Computed values

[DFT-r2SCAN] Mo3Ag in P2/m, +3% uniaxial strain along [100]: density of states N(E) averaged over approximately E_F ± 0.2 eV = 0.683 states/eV per atom
[DFT-r2SCAN] Nb4TiN5 in I4/mmm, -0.5% biaxial strain in the (100) plane (remark: doubtful): density of states N(E) averaged over approximately E_F ± 0.2 eV = 0.419 states/eV per atom
[DFT-PBEsol] W2SiGe3 in Amm2: density of states N(E) averaged over approximately E_F ± 0.2 eV = 0.245 states/eV per atom
[DFT-PBEsol] FeCoB2 in Pmn21, +1.5% uniaxial strain along [010]: density of states N(E) averaged over approximately E_F ± 0.2 eV = 0.612 states/eV per atom, spin polarization around the Fermi energy = -66.11 %, highest spin moment of any atom = 1.158 Bohr magnetons, strain-induced change in total energy = 1.127 meV/atom, uniaxial stress σ (positive in tension) = 3.396 GPa
[optB88-vdW] WS3 in Imma: density of states N(E) averaged over approximately E_F ± 0.2 eV = 0.549 states/eV per atom
[DFT-r2SCAN] InGaAs2 in R-3m, on the lattice of InGaSb2: density of states N(E) averaged over approximately E_F ± 0.2 eV = 0.702 states/eV per atom, Fermi velocity averaged over the Fermi surface = 6.531 10⁵ m/s
[DFT-PBEsol] L12 PtNi3: density of states N(E) averaged over approximately E_F ± 0.2 eV = 1.629 states/eV per atom, Fermi velocity averaged over the Fermi surface = 2.542 10⁵ m/s, spin polarization around the Fermi energy = -61.43 %, Hill-averaged shear modulus G_H = 102.0 GPa, Young's modulus (Voigt–Reuss–Hill average) = 267.4 GPa, elastic modulus C11 = 319.2 GPa
[DFT-r2SCAN] Ir2PtNiSi4 in Pm, -3% biaxial strain in the (100) plane: density of states N(E) averaged over approximately E_F ± 0.2 eV = 0.250 states/eV per atom, strain-induced change in total energy = 31.63 meV/atom, ⟨σ_∥⟩ (tension positive) = -12.18 GPa